{"formula": "bare W(110)", "case": "surface W atom (bonded to 10 W, and to N of the adsorbate; level with the adsorbate-free surface's top heavy atom) beside reacted N2O (split into N2 (on W) and O (on W)), coverage 0.88 per nm²", "xc": "r2SCAN on r2SCAN+rVV10 geometries", "remark": "other products may be lower", "Bader charge of W (ground state) [e]": 0.34, "Bader charge of W (with the core hole, counting its charge) [e]": -0.23}